First-principles data

r²SCAN+D3(BJ)-ATM predicts that Ag2Cd2InGa [Pm] has a volume per atom of 19.6 Å³ per atom.
GLLB-SC predicts that tetragonal perovskite KNbO3 ((110)-plane biaxial strain: -1%) (remark: doubtful) has a CBM effective mass of 0.55 m0.
r²SCAN+SOC predicts that Nb8Ga [I4/mmm] has a density of states N(E) averaged over approximately EF ± 0.2 eV of 0.993 states/eV per atom.
PBEsol+DMFT predicts that NbO [P4/nmm] has a largest persistent d-electron local moment in the paramagnet of 0.117 μB, a largest instantaneous d-shell magnetic moment of 1.583 μB and a quasiparticle mass enhancement of 1.123.
HSE06 predicts that PbSn4Se5 [C2/m] (+2.4% biaxial strain in the (001) plane) has a calculated band gap Eg of 0.00 eV.
PBEsol predicts that Co5CuAl6 [Cmmm] has a density of states N(E) averaged over approximately EF ± 0.4 eV of 0.545 states/eV per atom, a spin polarisation near the Fermi level of 6.17 %, a shear modulus (VRH average) of 78.62 GPa, a Hill-averaged Young's modulus of 205.6 GPa, a largest single-site spin moment (m_max) of 0.220 μB and a Poisson's ratio (Voigt–Reuss–Hill average) of 0.308.
DD-RSH-CAM predicts that C12H12S4 [P21/c] (at 1 GPa) has a calculated lowest direct band-gap energy E_dir of 3.150 eV.
r2SCAN predicts that Ni3AgCu2Al2 [Pmmm] has a Debye temperature from elastic wave velocities of 436.8 K.
r²SCAN+rVV10 gives As4Se2S3 [C2/c] (-1.2% axial strain in the [100] direction) a median energy of optical transitions of 3.970 eV.
PBEsol predicts that Ti5Ge2Si3 [P2/m] (at 4.5 GPa) has a calculated band gap Eg of 0.00 eV.
BEEF-vdW gives V2TaC2 [C2/c] a density of states N(E) averaged over approximately EF ± 0.2 eV of 0.587 states/eV per atom.
HSE06 gives Mn6FeGaO2 [Fm-3m] a net spin moment of 2.62 μB/atom.